Computed values

monoclinic Ag5 Si3 (space group C2/m) by PET-OMAD-S (machine-learned potential) (remark: without LO-TO splitting) -> highest-frequency Γ mode without LO–TO splitting 430 cm-1
monoclinic Au2 Ga1 Se3 (space group Cc), on the lattice of Au2GaTe3 by GGA-PBEsol -> density of states N(E) averaged over approximately EF ± 0.4 eV 0.494 states/eV per atom